Calculated properties

orthorhombic Ag<sub>2</sub>CdSnSe<sub>2</sub>S<sub>2</sub> (Fmm2), V<sub>Ag</sub> center | hybrid DFT (HSE06) | acceptor ionization energy (0/1-) 0.05 eV | E<sub>c</sub> − ε(0/1-) 0.86 eV
tetragonal AgGaTe<sub>2</sub> (silver gallium telluride) (P-4m2), (101)-oriented surface, AgGa termination above Te and, on the other side, Te termination above Te and AgGa | r²SCAN+rVV10 | mean specific surface energy 0.54 J/m² | average isotropic surface stress (positive = tensile) 0.5 N/m
double perovskite calcium orthotellurate, Te<sub>Ca</sub> center, lattice site 2a (0 0 0), growth environment most favourable for its incorporation | r²SCAN with HSE06 band edges (remark: further charges may be stable) | midgap formation energy 2.21 eV
defect zinc-blende Si<sub>3</sub>P<sub>4</sub>(110) surface, SiP<sub>2</sub> termination above P, from the bulk band edges | DFT (r2SCAN) | electron affinity (EA) 5.06 eV
PbOsO3 (Fd-3m), dilute Ge solute | DFT (r2SCAN) (remark: it replaces Os) | solution energy referenced to the solute chemical potential at saturation 0.38 eV | solute relaxation volume -3.3 Å³ per solute atom
tetragonal ordered Hg<sub>0.75</sub>Cd<sub>0.25</sub>S(110) surface (I-42m), HgCdS<sub>2</sub> termination above Hg<sub>2</sub>S<sub>2</sub>, from the bulk band edges | hybrid DFT (HSE06) | electron affinity (EA) 5.37 eV
A15 Nb3Pt (Pm-3n), Nb and Pt on each other's sites, charge: 0 | DFT (r2SCAN) | site-exchange energy for two neighboring atoms 0.65 eV
cubic IrAs<sub>3</sub> (iridium triarsenide) (Im-3), (110)-oriented surface, As termination above 2 As, from the bulk band edges | DFT (r2SCAN) | electron affinity (EA) 4.08 eV
ZrOS (P213), neutral Zr vacancy, Zr-rich | DFT (r2SCAN) | change in total magnetization 0.0 Bohr magnetons
tetragonal TiMnPd<sub>6</sub>(112) surface (P4/mmm), TiMnPd<sub>6</sub> termination above TiMnPd<sub>6</sub> | DFT (r2SCAN) | surface energy per unit area 1.68 J/m²
orthorhombic Th<sub>2</sub>S<sub>5</sub> (Pbcn), O<sub>S</sub> center, 4c site (0, 0.75, 0.25), most favorable growth conditions for this defect | r²SCAN with HSE06 band edges | midgap formation energy 1.79 eV
cristobalite-like GeSe2 (I-42d), (101) surface, ending in half a plane of Se over Se and Ge, from the bulk band edges | r²SCAN+rVV10 | electron affinity (EA) 4.21 eV
orthorhombic Ca<sub>3</sub>InP<sub>3</sub>(001) surface (Pnma), Ca termination above Ca and P, from the bulk band edges | DFT (r2SCAN) | ionization energy 2.78 eV
wurtz-stannite Cu<sub>2</sub>MnSiS<sub>4</sub>(110) surface, MnS termination above CuS | DFT (r2SCAN) | mean in-plane tensile surface stress -0.3 N/m
BaTiSeS2 (C2221), (021) surface, ending in S over BaSe and, on the other side, ending in S over Ti | DFT (r2SCAN) | mean specific surface energy 0.39 J/m² | average isotropic surface stress (positive = tensile) 0.7 N/m
orthorhombic ordered Mg<sub>0.5</sub>Zn<sub>0.5</sub>Se (Pna2<sub>1</sub>), Li<sub>Zn</sub> center | r²SCAN+rVV10 with HSE06 band edges (remark: further charges may be stable) | full width at half maximum of the emission band at 300 K for electron capture at charge 0 0.41 eV
K2SrCr2O8 (R-3m), (01-15) surface, ending in O over 2 O | DFT (r2SCAN) | vertical relaxation of surface oxygen (negative towards the centre of the slab) 0.05 angstrom
monoclinic KBOF<sub>2</sub> (P2<sub>1</sub>/c), S<sub>F</sub> center, 4e site (0.09, 0.72, 0.37) | hybrid DFT (HSE06) | ε(3+/2+) − E<sub>v</sub> 0.18 eV | E<sub>c</sub> − ε(3+/2+) 7.93 eV | ε(2+/1+) − E<sub>v</sub> 1.32 eV | E<sub>c</sub> − ε(2+/1+) 6.79 eV | ε(1+/0) − E<sub>v</sub> 2.55 eV | donor ionization energy (1+/0) 5.56 eV
trigonal Mg<sub>2</sub>Al<sub>2</sub>S<sub>5</sub> (P-3m1), Li<sub>Mg</sub> center, Δμ at the growth limit of lowest defect ΔH<sub>f</sub> | r²SCAN+rVV10 with HSE06 band edges | ΔE<sub>f</sub>(q = +1) with the Fermi energy at the VBM 1.24 eV | ΔE<sub>f</sub>(q = 0) with the Fermi energy at the VBM 1.28 eV | ΔE<sub>f</sub>(q = -1) with the Fermi energy at the VBM 1.96 eV
monoclinic ZrO2 (P21/c), Si on Zr's site next to interstitial F | hybrid DFT (HSE06) (remark: some electrons of Si_Zr–F_i(-3) may be the host's own; Si_Zr–F_i can rearrange into a lower defect) | ε(1-/3-) − E<sub>v</sub> 5.18 eV | E<sub>c</sub> − ε(1-/3-) 0.02 eV
chalcopyrite silver aluminum telluride, N<sub>Te</sub> center | hybrid DFT (HSE06) | acceptor ionization energy (0/1-) 0.07 eV | E<sub>c</sub> − ε(0/1-) 2.05 eV
tetragonal SrMgAu<sub>2</sub>Ga(001) surface (I-4m2), half a plane of Sr termination above Au | DFT (r2SCAN) | mean in-plane tensile surface stress -0.1 N/m
Cu3GaAl2Se6 (C2), (111) surface, ending in 3 Cu over 3 Se, 3 Cu, 3 Se and 3 Al, from the bulk band edges | DFT (r2SCAN) | electron affinity (EA) 4.01 eV
trigonal Li<sub>3</sub>LaAs<sub>2</sub>(01-11) surface (P-3m1), half a plane of Li termination above Li and As, from the bulk band edges | hybrid DFT (HSE06) | ionization energy 3.55 eV